PBE+D3(BJ) gives cuprous bromide-IV (biaxially strained by +0.75% in the (001) plane) a lattice parameter along the a axis of 3.825 Å and a largest Cu–ligand distance in the first coordination shell of 2.704 Å.

PBEsol predicts that NaEuHfWO6 (space group F-43m, cubic) has a lattice parameter along the a axis of 7.985 Å, a mass per unit volume of 8.262 g cm⁻³ and an average nearest-neighbor distance of 2.128 Å.

PBEsol gives In2Ga2AlAs5 (space group R3m) (+1% biaxial strain in the (0001) plane) a lattice parameter along the a axis of 4.168 Å, a unit-cell parameter c of 50.42 Å, a mass per unit volume of 5.060 g cm⁻³, an average nearest-neighbor distance of 2.505 Å, a min. As–1NN distance of 2.447 Å and a largest As–ligand distance in the first coordination shell of 2.635 Å.

PBEsol gives CuGa2SiN4 (space group P-6m2, hexagonal) (biaxially strained by +2.25% in the (0001) plane) a lattice parameter along the a axis of 3.261 Å, a unit-cell parameter c of 9.203 Å, a mass per unit volume of 5.625 g cm⁻³, an average nearest-neighbor distance of 1.918 Å, a min. N–1NN distance of 1.883 Å and a largest N–ligand distance in the first coordination shell of 1.971 Å.

PBE predicts that a 2D form of TiSn2Se6 (uniaxial strain of +3% parallel to the shortest primitive vector) has a lattice parameter along the a axis of 3.826 Å, a unit-cell parameter b of 19.74 Å, an average nearest-neighbor distance of 2.663 Å, a separation of the outermost nuclei along the surface normal of 3.181 Å, a min. Sn–1NN distance of 2.722 Å and a largest Sn–ligand distance in the first coordination shell of 2.764 Å.

In experiments on Sc (P63/mmc), a = 3.31, c = 5.27 Å (293 K) and the density is 2.99 g/cm³ (hexagonal, 298 K). r²SCAN predicts that α-scandium has a lattice parameter along the a axis of 3.329 Å, a unit-cell parameter c of 5.192 Å, a mass per unit volume of 2.997 g cm⁻³, an average nearest-neighbor distance of 3.230 Å, a min. Sc–1NN distance of 3.230 Å and a largest Sc–ligand distance in the first coordination shell of 3.329 Å.

PBEsol gives ordered Ga0.75Al0.25Sb (space group P3m1, trigonal) a lattice parameter along the a axis of 4.311 Å, a unit-cell parameter c of 14.21 Å, a mass per unit volume of 5.251 g cm⁻³ and an average nearest-neighbor distance of 2.645 Å.

In experiments on MgTe (β, wurtzite, P63mc) at ambient pressure, the density is 3.81 g/cm³. PBE predicts that MgTe (magnesium telluride) (space group P63mc, hexagonal) (at 1.5 GPa) has a lattice parameter along the a axis of 4.544 Å, a unit-cell parameter c of 14.81 Å, a mass per unit volume of 3.811 g cm⁻³, an average nearest-neighbor distance of 2.780 Å, a min. Te–1NN distance of 2.778 Å and a largest Te–ligand distance in the first coordination shell of 2.783 Å.